{"compound": "BiGeAsO6", "space_group": "#149", "method": "r2SCAN meta-GGA", "Fröhlich coupling α of the electrons": 1.84, "binding of the electrons' large polaron [meV]": 111.2, "mass of the electrons' large polaron [mₑ]": 0.610, "Fröhlich coupling α of the holes": 2.16, "binding of the holes' large polaron [meV]": 132.2, "mass of the holes' large polaron [mₑ]": 0.924}
{"compound": "L-antimony(III) oxyfluoride", "space_group": "#62", "method": "r2SCAN meta-GGA", "Fröhlich coupling α of the electrons": 3.56, "binding of the electrons' large polaron [meV]": 183.8, "Fröhlich coupling α of the holes": 3.91, "electronic permittivity behind the polarons": 3.70, "static permittivity behind the polarons": 20.4}